[r²SCAN ΔSCF on r²SCAN+rVV10 geometries] bare α-Al2O3(0001), surface Al atom (bonded to 3 O, and to Cl of the adsorbate; 0.5 Å above the adsorbate-free surface's top heavy atom) beside reacted Si2Cl6 (split into Cl5Si2 (on Al and O) and Cl (on Al)), coverage 0.73 per nm² (remark: its lab check passed, but had no case like this; other products may be lower): binding energy offset of the aluminum 2p3/2 photoemission peak from the substrate's own peak = 0.12 eV, initial-state Al 2p3/2 chemical shift referenced to the substrate signal = -0.06 eV, final-state term of ΔE_B(Al 2p3/2) relative to the substrate peak = 0.18 eV
[RPBE ΔSCF on r²SCAN+rVV10 geometries] bare, unpassivated (110) NiAl, surface Al atom (bonded to 6 Ni and 3 Al, and to Cl of the adsorbate; 0.1 Å above the adsorbate-free surface's top heavy atom; one of 4 alike) beside intact adsorbed HfCl4, coverage 1.08 per nm² (remark: its lab check passed, but had no case like this): binding energy offset of the aluminum 2p3/2 photoemission peak from the substrate's own peak = 0.33 eV
[HSE06 ΔSCF on r²SCAN+rVV10 geometries] bare, unpassivated (10-10) AlN, surface Al atom (bonded to 3 N, and to N of the adsorbate; level with the adsorbate-free surface's top heavy atom; one of 2 alike) beside reacted SiH(NMe2)3 (split into C4H13N2Si (on Al and N) and C2H6N (on Al)), coverage 1.08 per nm² (remark: its lab check passed, but had no case like this; other products may be lower): binding energy offset of the aluminum 2p3/2 photoemission peak from the substrate's own peak = 0.14 eV
[PBEsol ΔSCF on r²SCAN+rVV10 geometries] bare RuAl(110), surface Al atom (bonded to 6 Ru and 3 Al, and to Ti of the adsorbate; 0.1 Å below the adsorbate-free surface's top heavy atom; one of 2 alike) beside reacted TiCl4 (split into Cl3Ti (on Al and Ru) and Cl (on Al and Ru)), coverage 1.00 per nm² (remark: its lab check passed, but had no case like this; other products may be lower): binding energy offset of the aluminum 2p3/2 photoemission peak from the substrate's own peak = 0.28 eV
[HSE06 ΔSCF on r²SCAN+rVV10 geometries] Si0.5Ge0.5(100)-2×1 with 1 ML of H (one on every dimer atom), Al atom (in C4H10Al; bonded to 2 C, and to Ge of the surface) of reacted AlEt3 (split into C4H10Al (on Ge) and C2H5 (on Si)), coverage 0.82 per nm² (remark: not checked against measurements; one random arrangement of the alloy; other products may be lower): Al 2p3/2 core-level shift relative to Al bonded to 3 C in gas-phase AlEt3 = -0.98 eV
[PBEsol ΔSCF on r²SCAN+rVV10 geometries] CH3-functionalized a-SiO2 with 4.1 Si-CH3 sites per nm², Al atom (bonded to O and 2 C, and to O of the surface) of intact adsorbed AlMe2(OiPr), coverage 0.69 per nm² (remark: not checked against measurements; one small patch, and a learned potential made the glass): shift in aluminum 2p3/2 binding energy from that of aluminum bonded to O and 2 C in dimethylaluminium isopropoxide vapour = -0.99 eV